Computed values

At the PBE0-D3(BJ)/SMD//B3LYP-D4 with no outer waters and a literature proton hydration energy level, the aqueous equilibrium [Cr(HO2)2(H2O)4]⁺ ⇌ [Cr(HO2)2(OH)(H2O)3] + H⁺ (ligand, in any protonation state: peroxide) (remark: the same calculation in ωB97M-V/SMD missed its lab check; the method's mean absolute error on like measurements is 4.1 log units) shows a pKa at 25 °C of 6.0.